We ran r2SCAN+rVV10 on Sn-doped polar orthorhombic ZrO2 (Pca2₁) with Sn on 6.25% of cation sites ((001) film at +2% biaxial strain, one quasi-random Zr30Sn2O64 cell, uniform polarization reversal through the tetragonal structure) (remark: not checked against measurements; the tetragonal structure is no minimum here, so the path may pass by others) and found that its energy of the polarization-reversed state with respect to the starting state, for a fixed dopant arrangement is 2.0 meV per formula unit and its Ps = ΔP/2 along the c axis is 41.5 μC/cm2.
When polar orthorhombic (Pca21) Hf0.5Zr0.5O2 with Al on 3.12% of the cation sites, Sc on 3.12% of the cation sites and compensating vacancies on 1.56% of the O sites (stress-free, one quasi-random Hf15Zr15AlScO63 cell, uniform polarization reversal with the polar and spacer layers swapping roles) is calculated with DFT-LDA (remark: not checked against measurements), the energy of the polarization-reversed state with respect to the starting state, for a fixed dopant arrangement is 21.6 meV per formula unit and the Ps = ΔP/2 along the c axis is 49.8 μC/cm2.